Simulation summary

With DFT-r2SCAN, we obtain for MgHgSi2As4 in I-4 an elastic modulus c16 of -1.8 GPa.
With r²SCAN+rVV10, we obtain for C11H14O4 in P21 an elastic modulus c11 of 31.1 GPa, an elastic modulus c12 of 11.5 GPa, an elastic modulus c13 of 9.0 GPa, an elastic modulus c22 of 28.2 GPa, an elastic modulus c23 of 17.1 GPa and an elastic modulus c33 of 23.0 GPa.